Computed values

DFT (PBEsol) predicts that CaBa3Te4 (P2/c) has a total (electronic + ionic) dielectric constant of 13.8.
DFT-LDA predicts that Rb2AuCuTe2 (C2/m) has a hole eff. mass (directional harmonic avg.) of 0.534 mₑ.
WC gives a neutral Si-on-Co antisite in ScRhCoSi2 (I-4m2) (25-atom cell, from the pure elements) (remark: doubtful: it includes the strain energy of another functional's geometry) an energy of formation of 1.24 eV.
hybrid DFT (HSE06) predicts that LaAu2Ag2 (I4/mmm) has an electronic DOS in a window of about ±0.2 eV centered on the Fermi energy of 0.328 states/eV per atom.